Task: estimate the MS2 result for ZnMn2O4 (space group Imma) (+1% biaxial strain in the (001) plane).
Answer: maximum local spin moment 4.199 μ_B

Task: estimate the DFT-PBE result for spinel ZnCr2S4 (under biaxial strain of -2.4% in the (001) plane).
Answer: maximum local spin moment 2.706 μ_B, E_strained − E_unstrained 9.589 meV per atom and half-trace of the in-plane stress tensor (compression negative) -3.410 GPa

Task: estimate the hybrid DFT (HSE06) result for CdMnSeTe (space group Cm) (-0.75% uniaxial strain along [100]).
Answer: maximum local spin moment 4.285 μ_B

Task: estimate the DFT-PBE result for V2Mn3Ga3 (space group P63/mcm).
Answer: maximum local spin moment 3.100 μ_B

Task: estimate the PBE+U result for orthorhombic ordered Rb0.5K0.5VF4 (space group Pmmn).
Answer: maximum local spin moment 1.890 μ_B

Q: What does revPBE give for tetragonal BaMnPBi (space group I4/mmm)?
A: The maximum local spin moment is 3.276 μ_B.

Task: estimate the DFT (r2SCAN) result for triclinic Mn8CoNiO10 (space group P1).
Answer: maximum local spin moment 4.440 μ_B

Q: What does PBE+U give for Eu2Ge5N8 (space group Pmn21)?
A: The maximum local spin moment is 6.740 μ_B.